HSE06 + spin-orbit coupling predicts that CaRh2B2 (Fddd) has a number density of carriers of each sign without doping at 300 K of 6.9e+20 cm⁻³, a number density of carriers of each sign without doping at 600 K of 7.3e+20 cm⁻³ and a number density of carriers of each sign without doping at 900 K of 8.1e+20 cm⁻³.

HSE06 + spin-orbit coupling gives electrons in Ca2Ge3O8 (C2/m) a (S²σ/τ)_max at T = 300 K of 2.6 ×10¹⁰ W/(m K² s), a (S²σ/τ)_max at T = 600 K of 7.4 ×10¹⁰ W/(m K² s) and a (S²σ/τ)_max at T = 900 K of 13 ×10¹⁰ W/(m K² s).